DFT results

HSE06 hybrid DFT run on cubic CaPdAg4 (space group F-43m) finished: volume = 19.7 Å³/atom
AFQMC run on rhombohedral KInI2 (space group R3m) finished: cohesive energy = 2.670 eV/atom
r2SCAN meta-GGA run on rhombohedral CsTl2InCl6 (space group R3) finished: electron effective mass = 1.82 m_e
r2SCAN meta-GGA run on monoclinic Ba4CoCuO6 (space group C2/m) (remark: without LO-TO splitting) finished: highest zone-center phonon = 612 cm-1
r²SCANh run on cubic antiperovskite Na3SeH finished: calculated smallest direct gap = 4.334 eV
DFT-LDA run on alpha-carbon monoxide, under 1 GPa pressure finished: lowest optical phonon at the zone centre (negative if imaginary) = -44.61 cm⁻¹
LAK run on orthorhombic HfTi2Cr (space group Immm) finished: density of states within about 0.2 eV of the Fermi level = 1.028 states/eV per atom, mean Fermi velocity = 2.783 10⁵ m/s
r²SCAN-L run on tetragonal LaLuZrGa2 (space group I-4m2) finished: volume = 24.8 Å³/atom
DFT (PBEsol) run on Lu2NiZnSi2 (space group Pmm2) (remark: doubtful: it relaxed to a cell whose proportions differ from the given one's by over 8%) finished: density of states within about 0.2 eV of the Fermi level = 0.459 states/eV per atom, shear modulus (Hill average) = 62.48 GPa, Young's modulus (Hill average) = 155.3 GPa, Drude plasma energy (mean over directions) = 4.838 eV, resistivity times mean free path, ρλ (mean over directions) = 12.40 10⁻¹⁶ Ω m², Poisson's ratio (Hill average) = 0.243
r2SCAN meta-GGA run on monoclinic Pd2B (space group C2/m) finished: density = 10.31 g/cm³, mean distance to the nearest neighbour = 2.110 Å, lattice constant a = 8.951 Å, lattice constant b = 3.032 Å, lattice constant c = 6.590 Å, β of the conventional cell = 126.3 ° [expt.: Pd2B (anti-CaCl2 type, Pnnm): density 9.93 g/cm³ (calculated from lattice constants, X-ray)]
PET-OMat-S (machine-learned potential) run on In3GaSeS3 (space group Pm), -3% biaxial strain in the (001) plane, other dimensions held finished: energy relative to the unstrained cell = 6.332 meV/atom, mean in-plane stress, positive in tension = -1.240 GPa
PET-MAD-S 1.6 (machine-learned potential) run on rhombohedral ordered W0.5Mo0.5O3 (space group R3m) (remark: without LO-TO splitting) finished: highest zone-center phonon = 1032 cm-1
PET-OMAD-S (machine-learned potential) run on orthorhombic YGa2AlN4 (space group Pmm2) finished: formation energy = -0.97 eV/atom
HISS run on rhombohedral PbCdSTe (space group R3m) finished: electron effective mass = 0.19 m_e
DFT-LDA run on NaCl-type hafnium monocarbide finished: volume = 11.9 Å³/atom
PET-OMat-S+D3(BJ) (machine-learned potential) run on SiBiTe3 (space group R-3) finished: volume = 31.7 Å³/atom